Ta2InSe2S2 (Imm2), (100) surface, film thickness 5.1 Å by TM (remark: doubtful: it includes the strain energy of another functional's geometry) => γ_surf 1.04 J m⁻²